{"formula": "SeS2", "sg": "P1", "case": "Sb substituting for Se (site 1 of 2), 1 in 12", "xc": "mBEEF", "total magnetization of the cell [μ_B]": 0.999, "maximum local spin moment [μ_B]": 0.374}
{"formula": "triclinic MnC2N2S2", "sg": "P-1", "case": "neutral S vacancy (V_S), 28-atom cell", "xc": "r2SCAN+rVV10", "total magnetization of the cell [μ_B]": 0.000, "maximum local spin moment [μ_B]": 4.434}
{"formula": "monoclinic VB2F8", "sg": "C2/m", "case": "neutral F self-interstitial (F_i), 33-atom cell", "xc": "LDA+U", "total magnetization of the cell [μ_B]": 8, "maximum local spin moment [μ_B]": 2.770}
{"formula": "delafossite ScCuO2", "sg": "R-3m", "case": "Fe at the Cu position (Fe_Cu), 1 in 7", "xc": "TM", "total magnetization of the cell [μ_B]": 3, "maximum local spin moment [μ_B]": 2.886}
{"formula": "cubic Cs2VBr6", "sg": "Fm-3m", "case": "Pb at the vanadium position (Pb_V), 1 in 4", "xc": "r²SCAN", "total magnetization of the cell [μ_B]": 3, "maximum local spin moment [μ_B]": 1.168}
{"formula": "monoclinic CaAl2O4", "sg": "P21/m", "case": "Zr at the Ca position (Zr_Ca), 1 in 4", "xc": "DFT-LDA", "total magnetization of the cell [μ_B]": 1.999, "maximum local spin moment [μ_B]": 1.246}
{"formula": "Ba4SiGe", "sg": "R-3m", "case": "neutral Ge vacancy, 24-atom cell", "xc": "GGA-PBEsol", "total magnetization of the cell [μ_B]": 2, "maximum local spin moment [μ_B]": 0.040}
{"formula": "LTO La2NiO4", "case": "Sc at the La position (Sc_La), 12.5% Sc", "xc": "SOGGA", "remark": "doubtful: the moment doesn't fit the electron count, so bands are partly filled on this k-mesh", "total magnetization of the cell [μ_B]": 5.088, "maximum local spin moment [μ_B]": 1.317}
{"formula": "tetragonal Cr2FeGaN", "sg": "P4/mmm", "case": "neutral antisite Cr on the Fe sublattice (Cr_Fe), 30-atom cell", "xc": "HSE", "total magnetization of the cell [μ_B]": 52, "maximum local spin moment [μ_B]": 3.050}
{"formula": "Ga3AlN2P2", "sg": "Amm2", "case": "Pb substituting for Al, 1 in 4", "xc": "DFT-LDA", "remark": "doubtful", "total magnetization of the cell [μ_B]": 0.004, "maximum local spin moment [μ_B]": 0.000}
{"formula": "monoclinic Li2CoSnS4", "sg": "Pc", "case": "neutral Sn vacancy (V_Sn), 32-atom cell", "xc": "EV93", "total magnetization of the cell [μ_B]": 16.01, "maximum local spin moment [μ_B]": 2.525}
{"formula": "tetragonal FeIr6Pt", "sg": "P4/mmm", "case": "neutral Ir vacancy (V_Ir) (next to 2 Fe, 8 Ir and 2 Pt), 32-atom cell", "xc": "TM", "remark": "doubtful", "total magnetization of the cell [μ_B]": 9.957}
{"formula": "WMo3SSe7", "sg": "P3m1", "case": "Bi substituting for Mo (site 1 of 3), 1 in 12", "xc": "r2SCAN+rVV10", "remark": "doubtful: the moment doesn't fit the electron count, so bands are partly filled on this k-mesh", "total magnetization of the cell [μ_B]": 1.78, "maximum local spin moment [μ_B]": 0.272}
{"formula": "NiC4N6", "sg": "P42/mnm", "case": "Ga substituting for C, 1 in 16", "xc": "r²SCAN", "total magnetization of the cell [μ_B]": 7, "maximum local spin moment [μ_B]": 1.683}
{"formula": "Mo5Se8Te2", "case": "Sc at the Mo position (Sc_Mo) (site 4 of 5) in a sheet, 20% Sc", "xc": "GGA-PBEsol", "remark": "doubtful: the moment doesn't fit the electron count, so bands are partly filled on this k-mesh", "total magnetization of the cell [μ_B]": 0.714, "maximum local spin moment [μ_B]": 0.201}
{"formula": "monoclinic Li3LaAt6", "sg": "C2", "case": "neutral antisite La on the Li sublattice (La_Li) (site 2 of 3), 30-atom cell", "xc": "r2SCAN+D4", "total magnetization of the cell [μ_B]": 2, "maximum local spin moment [μ_B]": 0.555}